Computed values

We ran LDA on tetragonal Ag1 O1 (space group P42/mmc) (+1.5% equibiaxial strain in (001), other strain components zero) and found that its near-Fermi-level density of states (DOS, window half-width ≈ 0.2 eV) is 0.439 states/eV per atom, its ⟨v_F⟩ is 3.634 10⁵ m/s, its E_strain is 4.907 meV atom⁻¹ and its mean in-plane stress σ_∥ (positive = tensile) is 3.750 GPa.
We ran PBEsol on HfZr2Ti2N5 (space group R3m) (+1.6% biaxial strain in the (0001) plane) and found that its near-Fermi-level density of states (DOS, window half-width ≈ 0.2 eV) is 0.360 states/eV per atom, its E_strain is 8.132 meV atom⁻¹ and its mean in-plane stress σ_∥ (positive = tensile) is 7.394 GPa.